AcCd2BiO6 (R3) (R3 order with 40% unlike pairs) was studied in HSE06 hybrid DFT, where its energy relative to the R3 ordering with 71% unlike pairs equals 36.72 meV per atom. Within HSE12s, LiBi2NbO6 (R3) (R3 order with 40% unlike pairs) (remark: doubtful: it includes the strain energy of another functional's geometry) is found to have an energy relative to the R3 ordering with 71% unlike pairs of 69.81 meV per atom.